Calculated properties

Al(Me-amd)Cl adsorbed on Al-terminated Ni2Al3(10-11), Me-amd: N,N'-dimethylacetamidinate | rev-vdW-DF2 | r(C–C) within the adsorbate 1.52 angstrom | Al–Cl bond length in the adsorbate 2.15 angstrom